Calculated properties

With PBEsol+DMFT, we obtain for alpha-Sr2VO4 a maximum dynamically screened moment of a d shell in the paramagnetic state of 0.694 Bohr magnetons and a max. instantaneous d moment of 1.575 Bohr magnetons.
With PBEsol+DMFT, we obtain for a film, in (100) orientation, of VWRu (about 8 Å thick) a maximum dynamically screened moment of a d shell in the paramagnetic state of 0.297 Bohr magnetons, a max. instantaneous d moment of 1.895 Bohr magnetons and a m*/m_band of 1.169.